First-principles data

PNF₂ (Cmc2₁, no. 36)
functional: DFT-HSE06
calculated Eg^dir: 7.52 eV

BaSrPb2O6 (Pmc21), (211) surface
functional: DFT-r2SCAN
surface energy γ: 0.98 J/m2

Y₄Bi₃Te (I4/mmm, no. 139)
functional: DFT-PBEsol
bulk modulus K: 62 GPa

Ta₃FeRu₂ (Cmmm, no. 65)
functional: DFT-r2SCAN
remark: the magnetic order is undecided
magnetization M: 0.35 Bohr magnetons per atom

Mg₃MnO₄ (R-3m, no. 166)
functional: r2SCAN+U
volume: 9.7 Å^3/atom

ScCrVSe4 (Cm)
functional: DFT-r2SCAN
magnetization M: 0.00 Bohr magnetons per atom

CaGeTe₂ (P4/mmm, no. 123)
functional: DFT-HSE06
calculated Eg^dir: 1.07 eV
bandgap calculated with spin–orbit coupling (SOC): 0.94 eV
crystallographic density Dx: 5.15 g/cc
decomposition energy (negative if stable): 80 meV/atom

Ga₂GeO₅ (Pnnm, no. 58)
functional: DFT-r2SCAN
crystallographic density Dx: 4.94 g/cc
decomposition energy (negative if stable): 14 meV/atom
cohesive energy: 4.94 eV/atom
experimental value: density = 4.98 g/cm³